a Pca2_1 ZrO$_2$ (001) slab in vacuum (6 cation layers) (polarization axis c, +3% applied biaxial strain, 1 OH⁻ bound to the positively poled surface and as many H⁺ to the negatively poled one per 28 Å² cell) was studied in r²SCAN+rVV10 (remark: not checked against measurements; sensitive to the arrangement of H; the k-mesh can miss a band edge), where its ionization energy (IE) of the surface toward which the polarization points equals 6.74 eV, its ionisation potential at the negatively polarised face equals 6.24 eV, its EA (positive polar face) equals 2.77 eV, its electron affinity of the negative polar surface equals 2.28 eV and its calculated energy band gap (counting any surface states) equals 3.96 eV.
Within r²SCAN+rVV10, a Pca2_1 HfO$_2$ (100) slab in vacuum (6 cation layers) (polar axis c, 1×2 cell, bare, doped with 2 N for O and 1 O vacancy per 51 Å² cell, dopants in the outermost cation layer) (remark: not checked against measurements; the doped film is only metastable; the k-mesh can miss a band edge) is found to have an ionisation energy at the face closer to the dopants of 7.08 eV, a VBM depth below the far-side vacuum level of 7.34 eV, an electron affinity E$_{ea}$ of the film face nearer the dopant atoms of 3.10 eV, an electron affinity of the far surface of 3.37 eV and a calculated energy band gap (counting any surface states) of 3.98 eV.
Within r²SCAN+rVV10, a free-standing (111) film of 5 cation layers cut from polar orthorhombic (Pca21) Hf0.5Zr0.5O2 (polar axis c, Hf and Zr in alternate planes, in-plane lattice relaxed, with areas as cut, with 1 × (OH⁻ added on the positive face and H⁺ added on the negative face) per 45 Å² cell) (remark: not checked against measurements; sensitive to the arrangement of H; the k-mesh can miss a band edge) is found to have an ionization energy (IE) of the surface toward which the polarization points of 6.51 eV, an ionisation potential at the negatively polarised face of 6.40 eV, an EA (positive polar face) of 2.10 eV, an electron affinity of the negative polar surface of 1.99 eV and a calculated energy band gap (counting any surface states) of 4.42 eV.